{"compound": "CO/α-cristobalite SiO2(101) with 4.9 Cl nm⁻²", "system": "coverage 0.61 × 10¹⁴ cm⁻², molecular state", "method": "RPBE-D3//r2SCAN+rVV10", "remark": "not checked against measurements", "adsorption energy, negative when adsorption is favourable [eV]": -0.13}